DFT results

r²SCAN gives an O atom (bonded to 3 Ga; 2.84 Å from the defect) at interstitial H (charge +1; as a hydroxyl; nearest metals Ga at 2.4 Å, Ga at 2.4 Å, Ga at 2.8 Å, Ga at 3.0 Å and Ga at 3.3 Å) in amorphous Ga2O3 (remark: such values missed their lab check; a learned potential made the glass) a quadrupole coupling C_Q of ¹⁷O of 4.25 MHz and a field-gradient asymmetry η of 0.77.
LAK ΔSCF on r²SCAN geometries gives an Al atom (bonded to 4 O at 1.74 to 1.84 Å; 2.0 Å from the defect's centre; 4.0 Å into the amorphous Al2O3 from the electrode's outer plane) at an O vacancy (2.0 Å into the amorphous Al2O3 from the electrode's outer plane) in a stack of amorphous Al2O3 layer between (001)-oriented TaN electrodes with an additional 4.8 oxygen atoms per square nanometre (remark: atoms' shifts narrowly missed their lab check; one small model of the interface; the stack has a lower, rebuilt form; includes a wider rearrangement of the stack; the shift's zero is unsure by a few tenths of an eV; the frozen core made Al's shifts 12% off in test molecules) a core-level Al 2p binding-energy shift (relative to the mean line 3 to 5.5 Å from the metal in the amorphous Al2O3 without the defect) of 0.08 eV.
HSE06 on r²SCAN geometries predicts that an O atom (bonded to 1 In, 1 Ga and 1 Zn; 3.25 Å from the defect) at an O vacancy holding one H (charge +1; as H on metal; the missing O was bonded to 1 In and 2 Ga; nearest metals Ga at 2.1 Å, In at 2.5 Å, Ga at 2.6 Å, Ga at 3.2 Å and Ga at 3.4 Å) in amorphous indium gallium zinc oxide with an atomic ratio of In:Ga:Zn = 1:4:1 (remark: such values missed their lab check; a learned potential made the glass) has a quadrupole coupling C_Q of ¹⁷O of 5.78 MHz.
r²SCAN gives a H_i-Ge_Si pair in β-trisilicon tetranitride (M_tot = 1 μ_B at q = -2, M_tot = 0 μ_B at q = -3, metastable state at q = -3) (remark: it has rearranged away from the named sites; one charge is never the lowest (negative U); the pair isn't bound at some charges; one charge would lose its carrier to a band; such barriers missed their lab check, and real ones can be far lower) a classical capture barrier from the configuration-coordinate curves (electron capture at charge -2) of 0.33 eV and a Marcus capture barrier (electron capture at charge -2) of 0.32 eV.
r²SCAN + Landauer transport gives Co on the Ni site at the (101) twin boundary in MnP-type NiSi (boundary loaded with 1.98 solute atoms per nm²) (remark: this method missed its lab check on pure metals' clean boundaries; a lower structure may exist; the solute hardly binds there; the solute's site lies off the boundary plane; may not be converged) a specific resistance added to the clean boundary's of 0.34 fΩ m², a specific resistance of 2.01 fΩ m², a mean electron reflection probability of 55.7 % and a Landauer conductance per area of 0.2767 ×10¹⁵ S/m².
HSE gives a H_i-Ba_Hf pair in baddeleyite-type hafnium(IV) oxide (charge 0, spin 1/2, about C1 symmetry, nucleus: Hf with 7 O at 2.00 to 2.77 Å, 2.77 Å from the atom with the most spin) (remark: this charge is never the stable one) a net spin on the atom (in its Voronoi cell) of -0.010 electrons, a net p spin on the atom (in its PAW sphere) of -0.001 electrons and a net d spin on the atom (in its PAW sphere) of -0.009 electrons.
r²SCAN with half a core hole gives an O atom (neighbours Ga at 1.88 Å (which has 4 O), In at 2.07 Å (4 O), Zn at 2.09 Å (4 O), Ga at 2.11 Å (5 O); 2.47 Å from the defect) at an O vacancy (charge +2; the missing O was bonded to 2 In, 1 Ga and 1 Zn; nearest metals Ga at 2.1 Å, In at 2.3 Å, Zn at 2.6 Å, In at 3.1 Å and Zn at 3.3 Å) in amorphous indium gallium zinc oxide with an atomic ratio of In:Ga:Zn = 1:2:1 (convolved with a 1 eV broadening function, energies calibrated on the observed peak of ZnO) (remark: such values missed their lab check; a learned potential made the glass) an onset of the O K-edge absorption (where the cross-section reaches 0.25 Mb) of 532.02 eV, a centroid of the O K-edge absorption (over 528 to 548 eV) of 538.94 eV, a peak energy of the O K-edge absorption (1st of 4 peaks) of 535.4 eV, a peak energy of the O K-edge absorption (2nd of 4 peaks) of 537.5 eV, a peak energy of the O K-edge absorption (3rd of 4 peaks) of 540.8 eV and a peak energy of the O K-edge absorption (4th of 4 peaks) of 545.1 eV.
RPBE//rev-vdW-DF2 predicts that the MoO2Cl2 adsorbate on a tetragonal MoSi2(112) slab with Si termination and a pre-existing I adlayer of 5.6 atoms nm⁻² (cell cross-section 1.24 nm^2) (remark: the same calculation in rev-vdW-DF2 missed its lab check on clean surfaces; the surface itself rearranges; the layer rearranges into a higher form than its reference, and a lower one may exist; the search may have missed a lower arrangement of the layer) has an adsorption energy (negative if bound) of 1.03 eV.
HSE gives O_i near the SiO2/Si(001) interface in model 3 (Δz = 0.1 Å into Si from interface 1, 2 Si bonded in the 0 state, 2 Si in the -2 state) (remark: one site in one model; shallow levels aren't counted) a stable charge across the gap of Si of 0.00 e.
r²SCAN gives an O atom (bonded to 2 In, 1 Ga and 1 Zn; 2.90 Å from the defect) at interstitial H (charge -1; as H on metal; nearest metals Zn at 1.6 Å, In at 1.9 Å, Zn at 2.5 Å, Ga at 3.5 Å and Ga at 3.5 Å) in amorphous InGaZnO4 (remark: such values missed their lab check; a learned potential made the glass; usually not the lowest form at this charge) a quadrupole coupling C_Q of ¹⁷O of 1.68 MHz and a field-gradient asymmetry η of 0.21.
B3LYP-D4/C-PCM gives the second transition state in the aqueous cleavage of the Si-C bond of SiF3-C2H5 (a cluster model of a low-k film, as made or after a plasma) by HF (3 further explicit waters, etchant at 1 mol/L, associative path; at this point: Si-O forms, Si-C breaks and 2 H transfers) a Si-C distance (bond to the leaving group) of 2.036 Å, a magnitude of the imaginary frequency of 1147 cm-1, a Si-O distance (forming bond) of 2.996 Å and an angle between the forming bond and the bond to the leaving group of 60 degrees.
GGA-PBEsol gives the band of the C-C stretch of CH3 bonded to C (one mode per cell) at the reacting site after the step O-SiMe3* + AlMe2(OiPr) → O-AlMe(OiPr)* + SiMe4 (earlier: SiMe3(NMe2) binds at O-H and loses NMe2 as HNMe2) on hydroxylated α-cristobalite SiO2(101) (single silanols, 4.9 OH/nm²) (supercell cross-section 1.6 nm²) (remark: such values missed their lab check in r2SCAN+rVV10; the product may have lower forms) a harmonic wavenumber of 850 cm-1.